Calculated properties

At the HSE06 level, a regular Ge-Ge bond near the GeO2/Ge(001) interface with an H atom added (Ge side of interface 1, d = 1.1 Å) (remark: one site in one model; the passivant doesn't stay bonded at the defect; the defect moves or rebonds away from this site; this method missed its lab check) shows an isotropic Ge-73 hyperfine coupling constant of the atom with the largest spin density, charge state 0 of -215.9 MHz.